Calculations on a germanium atom occupying a silicon lattice site in beta-Si3N4 in No. 176 (charge -1, spin 1/2, about Cs symmetry, nucleus: N with 2 Si at 1.70 Å and 1 Ge at 1.88 Å, 1.88 Å from the atom with the most spin) with r2SCAN on HSE06 geometries (remark: this charge is never the stable one) yield a quadrupolar coupling constant C_Q for nitrogen-14 of -2.47 MHz and a Voronoi spin population of the atom of 0.035 electrons.
With r2SCAN on HSE06 geometries, we obtain for Ti on Si's site in Si2N2O in Cmc21 (charge -2, spin 1, about C1 symmetry, nucleus: N with 2 Si at 1.64 Å and 1 Ti at 2.08 Å, 2.08 Å from the atom with the most spin) (remark: this charge is never the stable one; the ground state is unsure) a quadrupolar coupling constant C_Q for nitrogen-14 of 1.17 MHz and a Voronoi spin population of the atom of 0.052 electrons.
With r2SCAN on HSE06 geometries, we obtain for an arsenic atom occupying an aluminum lattice site in AlN (charge -3, spin 1/2, about C1 symmetry, nucleus: N with 3 Al at 1.79 to 1.81 Å, 2.57 Å from the atom with the most spin) (remark: this charge is never the stable one) a quadrupolar coupling constant C_Q for nitrogen-14 of -0.26 MHz and a Voronoi spin population of the atom of 0.179 electrons.
With r2SCAN on HSE06 geometries, we obtain for B on Ga's site next to interstitial N in wurtzite GaN in P63mc (charge +2, spin 1/2, about Cs symmetry, nucleus: N with 1 N at 1.39 Å and 2 Ga at 2.00 to 2.01 Å, 1.39 Å from the atom with the most spin, mean of 2 alike) a quadrupolar coupling constant C_Q for nitrogen-14 of 4.59 MHz and a Voronoi spin population of the atom of 0.118 electrons.
With r2SCAN on HSE06 geometries, we obtain for a vacant boron site in h-BN in No. 194 (at the measured lattice, charge -1, spin 1, about D3h symmetry, nucleus: N with 3 B at 1.44 to 1.47 Å, 2.45 Å from the atom with the most spin, mean of 6 alike) a quadrupolar coupling constant C_Q for nitrogen-14 of -0.09 MHz and a Voronoi spin population of the atom of 0.030 electrons.